ZrSi, (010) film, about 10 Å thick, with Pt for the outermost Zr; SCAN; work function φ: 5.2 eV
Au (Fm-3m, #225), (110) facet, 13.0 Å thick film; PBEsol+D3(BJ); work function φ: 5.0 eV; vs observed: work function 5.2 eV (fcc, single crystal, (110) face)